Calculated properties

Compound, Space group, System, Functional, Remark, Highest zone-center phonon frequency [cm-1]
B1 lanthanum monotelluride, -, -, DFT (PBE), without LO-TO splitting, 146
B2 MnNi, -, -, PET-OMat-S (machine-learned potential), without LO-TO splitting, 243
SnFCl, P4/nmm, on the lattice of PbFCl, AM05, without LO-TO splitting, 283
α-MgCl2, R-3m, at 1 GPa, BLYP+D3(BJ), without LO-TO splitting, 369
NbHfCN, "P-6m2, No. 187", -, PET-MAD-S 1.6 (machine-learned potential), without LO-TO splitting, 637
Al2PSb, P-4m2, -, DFT (PBE), without LO-TO splitting, 371
Ni8PtPd3, "C2/m, No. 12", -, EAM (force field), without LO-TO splitting, 275
ordered NbW0.5Mo0.5, "Cmm2, No. 35", -, PET-MAD-S 1.6 (machine-learned potential), without LO-TO splitting, 205
Na6NI3, Fm-3m, -, PET-MAD-S 1.6 (machine-learned potential), without LO-TO splitting, 438
ScCuSTe, Pmm2, -, DFT (PBEsol), without LO-TO splitting, 400
GaIn3Se3S, "P3m1, No. 156", "under biaxial strain of +2.4% in the (0001) plane, other dimensions fixed", PBE+D3(BJ), without LO-TO splitting, 259
WS2, -, "sheet, +1% biaxial strain in its plane", DFT (PBE), without LO-TO splitting, 421